Simulation summary

Compound	Space group	Case	Theory	Remark	Result
m-HfO2	-	Ti-on-Hf substitution	G0W0@r²SCAN + r²SCAN relaxation energies	less sure for a partly filled d or f shell; the host's gap may be too narrow; not converged with the cell's size; not checked against measurements	acceptor ionization energy (0/−) 3.89 eV
interstitial Al atom in a-SiOₓ (x = 1.5)	-	mean over cells' lowest sites	HSE06 on r²SCAN geometries	not checked against measurements; the glass is a bond-switching model	E(3+/+) - E_VBM 0.07 eV; E(+/0) - E_VBM 1.85 eV
WO3	P2_1/c	Si interstitial defect	HSE06 + a hydrogenic model with r²SCAN's band mass	a lower state may be missing; the host's gap is unsure; this method missed its lab check	E(+/0) - E_VBM 3.10 eV; donor ionization energy (+/0) 0.01 eV
oxygen interstitial (O_i) in amorphous InGaZnO4	-	at a site where it rests at charge 0 as a peroxide ion, with O bonded to In at 2.22 Å, and O bonded to Ga at 1.92 Å, Ga at 2.08 Å, In at 2.39 Å	HSE06 hybrid DFT	a learned potential made the glass; not checked against measurements, and a related check on crystals missed; one site in one model; includes a lasting rearrangement of the glass	E(0/2−) - E_VBM 1.45 eV